YScCu(110) surface (space group I4mm), t_film = 14.1 Å by SOGGA -> work function 3.06 eV
Au4Ag5In(100) surface (space group C2/m), t_film = 7.2 Å by SG4 -> work function 4.30 eV
Ag4Cu (space group I4/m), (100) surface, 9.5 Å film by DFT-r2SCAN -> work function 4.03 eV
Pd7CuAs2(100) surface (space group I4/mmm), t_film = 5.9 Å by HSEsol -> work function 4.82 eV
MoRh2Zn(110) surface (space group P4/mmm), t_film = 3.9 Å by HSEsol (remark: doubtful: the k-mesh, or the interpolation on it, may be too coarse) -> work function 4.76 eV
Sc2PdAg(110) surface (space group P4/mmm), t_film = 14.1 Å by DFT-HSE06 -> work function 3.50 eV
ZrTa5Nb4(101) surface (space group P4/mmm), t_film = 9.7 Å by DFT-HSE06 -> work function 3.66 eV
Li2CdSb (space group Fm-3m), (110) surface, 9.5 Å film by DFT (LDA) -> work function 3.59 eV
ScPtNiSn (space group F-43m), (110) surface, 9.0 Å film by DFT-PBEsol -> work function 3.92 eV
B5PAs2Sb2(010) surface (space group Imm2), t_film = 5.2 Å by MS-PBEl -> work function 5.20 eV
SrPt2InSb(010) surface (space group P2_1/m), t_film = 9.0 Å by DFT (LDA) -> work function 4.04 eV
Nb5VW4(101) surface (space group P4/mmm), t_film = 12.5 Å by DFT-r2SCAN -> work function 3.80 eV
Au3In5Sb(010) surface (space group Imm2), t_film = 20.9 Å by r2SCAN+D3(BJ) -> work function 4.22 eV
MnCr2TeO8(100) surface (space group Cmmm), t_film = 9.5 Å by MS0 (remark: not the ground state) -> work function 5.76 eV
La5RuTe4, (001) slab, thickness ≈ 10 Å, indices referred to the ordered cell, Fe substituted for the outermost Ru by DFT-PBEsol -> work function 3.35 eV
SrPd2P4(100) surface (space group I4/mmm), t_film = 6.9 Å by mBEEF (remark: doubtful) -> work function 4.43 eV
IrB (iridium monoboride) (space group P4/nmm), (100) slab, t_film = 17.1 Å by r2SCAN+SOC -> work function 5.03 eV
IrCo2NiGa4(10-10) surface (space group R-3m), t_film = 4.7 Å by DFT-r2SCAN -> work function 4.55 eV
ThCr2Si2-type SrCo2Si2(100) surface, t_film = 5.8 Å by DFT-HSE06 -> work function 3.56 eV
Ti2NiAl(100) surface (space group I4/mmm), t_film = 8.2 Å by DFT-r2SCAN -> work function 4.16 eV
ZrW2MoN2(110) surface (space group P4mm), t_film = 6.4 Å by DFT-r2SCAN -> work function 3.85 eV
Mn2CoAl2B2 (space group Cmmm), (100) surface, 7.1 Å film by DFT-PBEsol -> work function 4.39 eV
trirutile Ta2VO6(100) surface, t_film = 7.1 Å by DFT-PBEsol (remark: not the ground state) -> work function 4.87 eV
La3Ir, (100) film, about 11 Å thick by vdW-DF-C09 -> work function 2.31 eV
MgYPd2 (space group P4/mmm), (110) surface, 7.1 Å film by DFT-PBEsol -> work function 3.71 eV
Ba2CaTaO6(010) surface (space group C2/m), t_film = 5.9 Å by DFT-r2SCAN -> work function 5.26 eV
MnCr2WO8 (space group Cmmm), (010) surface, 9.6 Å film by DFT-r2SCAN (remark: not the ground state) -> work function 5.86 eV
Zr2S(11-20) surface (space group P-3m1), t_film = 14.1 Å by HISS -> work function 3.14 eV
Co5NiGa6(010) surface (space group Cmmm), t_film = 6.0 Å by WC -> work function 4.81 eV
MgHfIr2 (space group Fm-3m), (110) surface, 8.9 Å film by MS1 -> work function 4.46 eV
Li (metallic lithium), (0001) slab, ca. 15 Å thick by DFT (LDA) -> work function 3.36 eV
Ni2In3(11-20) surface (space group P-3m1), t_film = 4.4 Å by AM05 (remark: doubtful: the k-mesh, or the interpolation on it, may be too coarse) -> work function 4.05 eV